{"compound": "GdCdBi₂", "space_group": "P6/mmm", "method": "PBE+U", "net magnetic moment μ [μB per atom]": 0.00}